Simulation summary

monoclinic CaPb$_{5}$Te$_{6}$ in C2/m, No. 12 | r2SCAN+rVV10 | heat of formation: -0.72 eV/atom
CaY3Ag4 in P4/mmm | DFT-r2SCAN | heat of formation: -0.31 eV/atom
orthorhombic CuGa$_{2}$O(SeO$_{3}$)$_{3}$ in Pmna, No. 53 | DFT-r2SCAN | heat of formation: -1.19 eV/atom
cubic Na$_{3}$AsSe$_{3}$ in P2$_{1}$3, No. 198 | r2SCAN+rVV10 | heat of formation: -0.95 eV/atom
orthorhombic Cs$_{3}$InAs$_{2}$ in Ibam, No. 72 | r2SCAN+rVV10 | heat of formation: -0.63 eV/atom
trigonal NaPuVBr$_{6}$ in P-31c, No. 163 | r2SCAN+U+rVV10 | heat of formation: -1.63 eV/atom
Rb2LiPa2Se6 in C2/m | r2SCAN+rVV10 | heat of formation: -1.58 eV/atom
TlVCl2F in P4/mmm | r2SCAN+U | heat of formation: -1.82 eV/atom
tetragonal ordered Ni$_{3}$Ga$_{0.2}$Al$_{0.8}$ in P4/mmm, No. 123 | DFT-r2SCAN | heat of formation: -0.40 eV/atom
Ce7Ni3 in P63mc | DFT-r2SCAN | heat of formation: -0.14 eV/atom
orthorhombic Ni$_{2}$Pd$_{4}$P$_{3}$ in Amm2, No. 38 | DFT-r2SCAN | heat of formation: -0.46 eV/atom
tetragonal CaLa$_{6}$Y in P4/mmm, No. 123 | DFT-r2SCAN | heat of formation: 0.01 eV/atom
orthorhombic Sc$_{3}$Co$_{3}$Zn$_{8}$ in Immm, No. 71 | DFT-r2SCAN | heat of formation: -0.25 eV/atom
La3Pd8Cu in R3m | DFT-r2SCAN | heat of formation: -0.70 eV/atom
monoclinic Y$_{4}$Co$_{4}$Al in C2/m, No. 12 | DFT-r2SCAN | heat of formation: -0.20 eV/atom
MgMo2Ir3 in P4/mmm | DFT-r2SCAN | heat of formation: -0.34 eV/atom
rhombohedral ordered Sr$_{0.5}$Ca$_{0.5}$Se$_{0.5}$S$_{0.5}$ in R3m, No. 160 | r2SCAN+rVV10 | heat of formation: -2.41 eV/atom
rhombohedral PtSc$_{7}$Br$_{12}$ in R-3, No. 148 | r2SCAN+rVV10 | heat of formation: -1.76 eV/atom
tetragonal ZrNb$_{2}$Ge$_{2}$ in P4/mbm, No. 127 | DFT-r2SCAN | heat of formation: -0.63 eV/atom
orthorhombic Ni$_{2}$Pd$_{3}$Pt$_{3}$ in Pmmm, No. 47 | DFT-r2SCAN | heat of formation: -0.04 eV/atom
hexagonal Sc$_{3}$Pt$_{3}$CuGe$_{2}$ in P-62m, No. 189 | DFT-r2SCAN | heat of formation: -1.04 eV/atom
Ra2ThO4 in Pbam | DFT-r2SCAN | heat of formation: -3.27 eV/atom
HfNiSi in P63mc | DFT-r2SCAN | heat of formation: -0.86 eV/atom
tetragonal Y$_{2}$NiPd$_{3}$Ge$_{4}$ in P-4m2, No. 115 | DFT-r2SCAN | heat of formation: -0.75 eV/atom
orthorhombic RbSr$_{2}$OsO$_{5}$ in Immm, No. 71 | DFT-r2SCAN | heat of formation: -2.21 eV/atom
Pd8AuTe2 (palladium gold telluride) in C2/m, No. 12 | DFT-r2SCAN | heat of formation: -0.22 eV/atom
C12H9ClN2O4 in P-1 | r2SCAN+rVV10 | heat of formation: -0.04 eV/atom
orthorhombic MnPd$_{3}$Au$_{2}$ in Cmmm, No. 65 | DFT-r2SCAN | heat of formation: -0.32 eV/atom
cubic AgNi$_{5}$Se$_{8}$ in F-43m, No. 216 | DFT-r2SCAN | heat of formation: -0.30 eV/atom
orthorhombic Ag$_{3}$IBr$_{2}$ in Imm2, No. 44 | r2SCAN+rVV10 | heat of formation: -0.32 eV/atom
Ti5Rh4Cu in P4/mmm | DFT-r2SCAN | heat of formation: -0.64 eV/atom
Ni2PdPtGe2 in P4mm | DFT-r2SCAN | heat of formation: -0.41 eV/atom